DFT results

With PET-OMat-S (machine-learned potential), we obtain for AlIrSc2 in P4/mmm, No. 123 a volume per atom of 18.0 Å3/atom.